Compound; Space group; System; Method; Remark; Result
NbTiC; R-3m; neutral niobium monovacancy, supercell size: 24 atoms; PBEsol; -; DOS near EF (about ±0.4 eV) 0.631 states/eV per atom
Zr4PdPt3In8; I4/mmm; -; r2SCAN+SOC; doubtful: it includes the strain energy of another functional's geometry; mixing enthalpy with respect to P4/mmm ZrPdIn₂ and P4/mmm ZrPtIn₂ -3.287 meV/atom
Hf2MoSi2; P4/mbm; (100) surface, 13.2 Å film; r2SCAN; -; "average nearest-neighbour interatomic distance 2.549 Å; distance between the top and bottom atomic planes of the slab 11.96 Å; minimum distance between any two atoms 2.402 Å"
Cd3Zn2SSe4; Cm; neutral Zn-on-Cd antisite (next to 4 Se), 30-atom cell, from the pure elements; PBEsol; -; defect formation enthalpy ΔHf -0.27 eV
CuPdBr₆; C2/m; 2D sheet, 1L; HSE06+D3(BJ); -; highest spin moment of any atom 0.576 μ_B
Ni₄W₃MoV₈; I4/mmm; -; r2SCAN; -; DOS near EF (about ±0.4 eV) 1.149 states/eV per atom
ordered ScSe₀.₈S₀.₂; I4/m; -; rMS-RPBEl; doubtful: it includes the strain energy of another functional's geometry; formation enthalpy -1.60 eV atom⁻¹
Na2LiTlCl6; R3; neutral Cl vacancy (site 1 of 2), 40-atom cell; PBEsol; -; "net spin magnetisation per cell 1 μ_B; highest spin moment of any atom 0.257 μ_B"
SrSb2; P21/m; (010) surface, 10.8 Å film; r2SCAN; -; E_surf 0.61 J/m²
GaGeS₃; P-31m; -; PET-MAD-S 1.6+D3(BJ) (machine-learned potential); -; formation enthalpy -0.57 eV atom⁻¹
CaIr2RhAl4; R-3m; Ru substituting for Ir, 12.5% Ru; r2SCAN; -; DOS near EF (about ±0.4 eV) 0.215 states/eV per atom
ScCaSe₂; R-3m; (11-20) slab, 7.9 Å thin film; PBEsol; -; E_surf 0.92 J/m²
Hf2Ge; I4/mcm; (101) surface, 8.2 Å film; HSE06; -; work function φ 3.56 eV
Zn₂HgCdSe₄; Pm; -; PBEsol; doubtful: the gap is so narrow that the bands may be inverted; hole eff. mass (directional harmonic avg.) 0.078 m_e
AuSrP; Cmc2₁; -; HSE12s; -; me* 0.35 m_e
MnTiSb; Pnma; (001) slab, 11.7 Å thin film; PET-OMat-S (machine-learned potential); -; E_surf 1.40 J/m²